{"formula": "TaAlSi", "sg": "Fdd2", "xc": "r²SCAN+rVV10", "E_f [eV/atom]": -0.4}
{"formula": "KNaBaBi3ReO13", "sg": "P-3", "case": "(0001) surface", "xc": "r²SCAN+rVV10", "depth of the valence band maximum below the vacuum level in semilocal DFT [eV]": 8.60, "semi-local DFT electron affinity (EA) [eV]": 6.82}
{"formula": "Mn3FeAl2Ta2N8", "sg": "Pc", "xc": "r2SCAN", "V/N [Å3/atom]": 12}
{"formula": "Ti8Os4Ir8Ge3Si5", "sg": "R3m", "xc": "r2SCAN", "net magnetic moment μ [μB per atom]": 0.0}
{"formula": "I6 Pb1 Ti1", "sg": "P-31c, No. 163", "xc": "r²SCAN+rVV10", "bulk modulus K [GPa]": 13}
{"formula": "Ga1 Ge1 O3", "sg": "P-31m, No. 162", "xc": "HSE06", "computed E_g^dir [eV]": 4.03, "computed E_g^SOC [eV]": 3.93}
{"formula": "Ac1 Ge2 Ru2", "sg": "Fddd, No. 70", "case": "(100) surface plane", "xc": "r2SCAN", "WF [eV]": 3.9}
{"formula": "Pt2 Sr3", "sg": "R-3, No. 148", "case": "(10-10) surface plane", "xc": "r2SCAN", "surface energy σ [J/m²]": 0.7}